Rb<sub>2</sub>CuBrF<sub>6</sub> (I4/mmm); r2SCAN; electron DOS effective mass: 4.6 m0; effective density of states for electrons at T = 300 K: 2.5e+20 cm^-3; E<sub>CB2</sub> − E<sub>CB1</sub>: 2.50 eV; effective mass of a hole (m*<sub>h</sub>): 5.1 m0; m*<sub>DOS</sub>,h: 15 m0; valence band effective density of states N<sub>v</sub> at 300 K: 1.4e+21 cm^-3
Ca<sub>5</sub>AgGa<sub>4</sub> (P4/mmm); r2SCAN; partial DOS of Ca 3d states at E<sub>F</sub> per eV and Ca atom: 0.34; partial DOS of Ag 4d states at E<sub>F</sub> per eV and Ag atom: 0.027; partial DOS of Ga 4s states at E<sub>F</sub> per eV and Ga atom: 0.039; partial DOS of Ga 4p states at E<sub>F</sub> per eV and Ga atom: 0.50
LiY<sub>2</sub>NbO<sub>6</sub> (P2<sub>1</sub>/c); r2SCAN; mean atomic volume: 12 Å³ per atom
NaIn(IO<sub>3</sub>)<sub>4</sub> (P2<sub>1</sub>/c); r2SCAN+rVV10; bulk modulus: 42 GPa
Ti<sub>4</sub>InC (Cmcm); r2SCAN; average Bader volume of Ti: 13.0 Å^3; average Bader volume of In: 28.4 Å^3; average Bader volume of C: 14.3 Å^3
Zn<sub>3</sub>In<sub>2</sub>O<sub>6</sub> (P1); r2SCAN; Pugh's ratio B/G: 3.24; longitudinal sound velocity: 5.77 km/s; transverse acoustic velocity: 2.70 km/s; mean sound velocity v<sub>m</sub>: 3.04 km/s; Debye temperature T<sub>D</sub>: 389 K; lower limit of lattice thermal conductivity: 1.1 W/m-K
Na<sub>4</sub>SmTm<sub>3</sub>Te<sub>8</sub> (R-3m); r2SCAN+rVV10; formation energy: -1.6 eV/atom
BaAg<sub>2</sub>Br<sub>4</sub> (I-42d); r2SCAN+rVV10; n(Ag 4d) per atom summed over filled states: 9.9; silver 4d band centre (filled states only, valence band top at zero): -2.18 eV; n(Ba 5p) per atom summed over filled states: 6.0; barium 5p band centre (filled states only, valence band top at zero): -11.98 eV; n(Br 4p) per atom summed over filled states: 5.7; bromine 4p band centre (filled states only, valence band top at zero): -2.28 eV
Nb<sub>3</sub>Al<sub>2</sub>N (P4<sub>1</sub>32); r2SCAN; average Bader volume of Nb: 15.7 Å^3; average Bader volume of Al: 14.8 Å^3; average Bader volume of N: 10.2 Å^3
La<sub>5</sub>AcN<sub>6</sub> (C2/m); r2SCAN shifted to the HSE06 gap; static refractive index n(0): 3.09; ion-clamped dielectric constant: 9.58; n at 589 nm: 2.64; birefringence in the long-wavelength limit: 0.014; birefringence at 589 nm: 0.011; E<sub>onset</sub> (direct absorption, α = 1/μm): 0.94 eV
Sn<sub>5</sub>AsSe<sub>4</sub> (I4/m); r2SCAN+rVV10; ε<sub>2</sub>^inter(0.5 eV): 21; ε<sub>2</sub>^inter(0.75 eV): 8.9; ε<sub>2</sub>^inter(1 eV): 10; ε<sub>2</sub>^inter(1.25 eV): 16; ε<sub>2</sub>^inter(1.5 eV): 27; ε<sub>2</sub>^inter(2 eV): 47
Mg2ZrRh (P4mm); r2SCAN; calculated band gap E<sub>g</sub>: 0.0 eV